Simulation summary

PBE gives the B1 InN(110) surface (9.8 Å film) a surface formation energy of 1.4 J/m2.
PBE gives the (100) surface of MgInAl2Si2 (Pmn21) (6.0 Å film) (remark: doubtful: it includes the strain energy of another functional's geometry) a surface formation energy of 0.6 J/m2.
PET-MAD-S 1.6 (machine-learned potential) predicts that the BeS₃Zn₂(11-20) surface (P3m1, No. 156) (3.7 Å film) has a surface formation energy of 0.4 J/m2.
r2SCAN predicts that the (110) surface of chalcopyrite AgGaS2 (I-42d) (10.0 Å film) has a surface formation energy of 0.5 J/m2.
PBE gives the (100) surface of RbMoRuAs2 (I-4m2) (7.8 Å film) a surface formation energy of 1.1 J/m2.
SevenNet-l3i5 (machine-learned potential) gives the bcc Fe(001) surface (Im-3m, No. 229) (12.5 Å film) a surface formation energy of 2.4 J/m2. As measured, Fe (δ, Im-3m) has a mean surface energy of 2.22 J/m² (high temperature, near melting point).
LDA predicts that the Bi₂CaMn(100) surface (P4/nmm, No. 129) (4.6 Å film) (remark: not the ground state; doubtful: it includes the strain energy of another functional's geometry) has a surface formation energy of 0.7 J/m2.
PET-OMat-S (machine-learned potential) predicts that the N₂TiZr(100) surface (Pmmn, No. 59) (6.2 Å film) has a surface formation energy of 2.0 J/m2.
MS2 gives the GeSeSnTe(11-20) surface (R3m, No. 160) (6.3 Å film) (remark: doubtful: it includes the strain energy of another functional's geometry) a surface formation energy of 0.4 J/m2.
SevenNet-l3i5 (machine-learned potential) gives the CoIr(11-20) surface (R-3m, No. 166) (4.0 Å film) (remark: not the ground state) a surface formation energy of 3.2 J/m2.
PBEsol gives the CoFeSi₄(11-20) surface (R-3m, No. 166) (7.6 Å film) (remark: doubtful: it includes the strain energy of another functional's geometry) a surface formation energy of 1.9 J/m2.
PBE gives the C₂GePb₃(11-20) surface (P3m1, No. 156) (8.0 Å film) a surface formation energy of 0.5 J/m2.
r2SCAN predicts that the (001) surface of rock-salt HfN (Fm-3m) (11.3 Å film) (remark: doubtful: it includes the strain energy of another functional's geometry) has a surface formation energy of 1.7 J/m2.
PET-OMat-S (machine-learned potential) predicts that the Co₂Mo₂NiSi₄(11-20) surface (P3m1, No. 156) (3.7 Å film) has a surface formation energy of 1.7 J/m2.
PBEsol predicts that the HfO₂(001) surface (Pbca, No. 61) (15.1 Å film) has a surface formation energy of 1.9 J/m2.
LDA predicts that the CdPbSeTe(11-20) surface (R3m, No. 160) (6.5 Å film) (remark: doubtful: it includes the strain energy of another functional's geometry) has a surface formation energy of 0.4 J/m2.
PBEsol predicts that the B2 CoHf(110) surface (6.6 Å film) has a surface formation energy of 1.9 J/m2.
PET-MAD-S 1.6 (machine-learned potential) predicts that the rock salt ClNa(110) surface (16.1 Å film) has a surface formation energy of 0.4 J/m2. In experiments on ClNa (Fm-3m), the surface energy is 0.3 J/m² (experimental).
PBE gives the (001) surface of K3Cl2Br (Immm) (20.7 Å film) a surface formation energy of 0.3 J/m2.
MACE-MPA-0+D3(BJ) (machine-learned potential) predicts that the FeNbSb(110) surface (F-43m, No. 216) (8.4 Å film) has a surface formation energy of 2.3 J/m2.
LDA predicts that the GaP(0001) surface (R-3m, No. 166) (12.9 Å film) (remark: doubtful: it includes the strain energy of another functional's geometry) has a surface formation energy of 1.6 J/m2. Measurements on GaP (F-43m) find a surface energy of 0.94 J/m² ((110) face, fracture energy, fracture experiments).
MACE-MPA-0 (machine-learned potential) predicts that the (11-20) surface of MgCd2SeTe2 (P3m1) (6.7 Å film) has a surface formation energy of 0.2 J/m2.
rSCAN gives the (100) surface of In2Ga3As5 (Imm2) (8.4 Å film) (remark: doubtful: it includes the strain energy of another functional's geometry) a surface formation energy of 0.6 J/m2.
PBEsol gives the Ge₂PbSn₃(010) surface (Imm2, No. 44) (6.7 Å film) a surface formation energy of 0.6 J/m2.
PBEsol predicts that the hcp Ru(0001) surface (P6₃/mmc, No. 194) (4.2 Å film) has a surface formation energy of 2.9 J/m2.
PBE predicts that the (110) surface of zinc-blende BP (F-43m) (14.4 Å film) (remark: doubtful: it includes the strain energy of another functional's geometry) has a surface formation energy of 2.0 J/m2.
PBEsol gives the CdHgS₂(100) surface (Pmn2₁, No. 31) (4.2 Å film) a surface formation energy of 0.3 J/m2.
PBEsol+U predicts that the β-AlCuO₂(100) surface (10.4 Å film) (remark: doubtful: it includes the strain energy of another functional's geometry) has a surface formation energy of 1.6 J/m2.
PBE predicts that the (100) surface of LaNi2P2 (I4/mmm) (8.0 Å film) has a surface formation energy of 1.2 J/m2.
PBE gives the Cd₂SSe(11-20) surface (R-3m, No. 166) (4.0 Å film) a surface formation energy of 0.3 J/m2.
PBEsol predicts that the AsTa(100) surface (I4₁md, No. 109) (8.7 Å film) (remark: doubtful: it includes the strain energy of another functional's geometry) has a surface formation energy of 2.6 J/m2.
MACE-MPA-0 (machine-learned potential) gives the HNi₂(11-20) surface (R-3m, No. 166) (5.1 Å film) a surface formation energy of 2.6 J/m2.